compound	case	functional	remark	infrared band strength per cell for out-of-plane polarisation [km/mol]
α-cristobalite SiO2(101) with 4.9 single silanols per nm²	band of the O-H stretch of weakly hydrogen-bonded OH bonded to Si (the higher in wavenumber of 2 such; 2 modes per cell) at the reacting site before the step O-SiMe3* + AlCl3 → O-AlCl2* + SiMe3Cl (earlier: SiMe3(NMe2) binds at O-H and loses NMe2 as HNMe2), 1.6 nm² cell	r2SCAN+rVV10	not checked against measurements	1.7